compound	space group	functional	calculated E$_g$ (direct) [eV]
NaBa$_4$Lu$_2$ScH$_6$O$_6$	P4nc, No. 104	r2SCAN meta-GGA	3.23